Calculations on a (010)-oriented monoclinic LiCa4GaAs4 surface in #8 (t_film = 4.2 Å) with PBE+D3(BJ) yield an ionization energy of 4.48 eV.
Calculations on a two-dimensional crystal of monoclinic ordered GeS0.5Se0.5 in #11 (4 ML) with LDA yield an electron affinity of 3.90 eV.
With HSE06@PBE, we obtain for a (10-10)-oriented GaN surface (t_film = 8.3 Å) a calculated smallest direct gap of 2.850 eV. In experiments on bulk GaN (P63mc), the band gap is 3.39 eV (300 K).
Calculations on orthorhombic ordered In0.25Al0.25Ga0.5Sb in #25 with PBE yield a density of 5.040 g/cm³, a mean distance to the nearest neighbour of 2.716 Å, a lattice constant a of 4.471 Å, a lattice constant b of 8.959 Å, a lattice constant c of 6.320 Å and a mean distance from Ga to its 4 nearest neighbours of 2.710 Å.
Calculations on orthorhombic ordered W0.5Mo0.5Ge0.5Si1.5 in #38 with SevenNet-l3i5 (machine-learned potential) yield an energy of formation of -0.32 eV/atom.
Calculations on a neutral As_i center in trigonal ordered AlAs0.5Sb0.5 in #156 (48-atom supercell) with HSE06 (remark: doubtful) yield a net spin moment of the cell of 0.500 μB and a largest spin moment on one atom of 0.063 μB.
Calculations on monoclinic ordered Ga0.5Al0.125In0.375P in #6 with PBEsol yield an energy of mixing from GaAlP2 and GaInP2 in the Pm structure of 1.468 meV/atom.
Calculations on a (010)-oriented monoclinic ordered Al0.25Ga0.75N surface in #8 (t_film = 6.4 Å) with PET-MAD-S 1.6 (machine-learned potential) yield a surface energy of 2.03 J/m2.
With r²SCAN, we obtain for a Hf_Y center in cubic YPtSb in #216 (1 of 8 replaced) (remark: doubtful: it includes the strain energy of another functional's geometry) a substitution energy of 1.53 eV.
With HSE06, we obtain for a (11-20)-oriented rhombohedral ordered AlP0.5As0.25Sb0.25 surface in #160 (t_film = 8.1 Å) a calculated band gap of 1.59 eV.
Calculations on a sheet of SnGeSe2 in Pmc21 (3 layers) with rev-vdW-DF2 (remark: doubtful) yield an ionization energy of 4.94 eV.
With r²SCAN, we obtain for tetragonal Ba2YCu3O8 in #123 a density of states within about 0.4 eV of the Fermi level of 0.420 states/eV per atom.
With PET-MAD-S 1.6 (machine-learned potential), we obtain for a (010)-oriented orthorhombic ZrP2 surface in #62 (t_film = 3.5 Å) a surface energy of 1.00 J/m2.
Calculations on a sheet of HfZrSnSe6 in P312 (1 layer) with optB88-vdW yield an electron affinity of 5.81 eV.
With PW91, we obtain for a (001)-oriented cubic K3SbS4 surface in #217 (t_film = 7.7 Å) an electron affinity of 3.26 eV.
Calculations on a two-dimensional crystal of monoclinic NbWMoS6 in #8 (1L nanosheet) with rev-vdW-DF2 yield a work function of 5.92 eV.